Simulation summary

| crystal | system | method | remark | Fermi-referenced Mo 3d5/2 XPS binding energy calibrated to a single measured peak [eV] | Mo 3d5/2 BE shift from the substrate signal [eV] |
|---|---|---|---|---|---|
| half-monolayer (2×1) phase of O in triply coordinated sites on Mo(110) | surface Mo atom (bonded to 2 O and 10 Mo, and to N of the adsorbate; 0.9 Å below the adsorbate-free surface's top heavy atom) beside intact adsorbed NMe3, coverage 0.89 per nm² | PBEsol ΔSCF on r2SCAN+rVV10 geometries | its lab check passed, but had no case like this | 228.35 | 0.45 |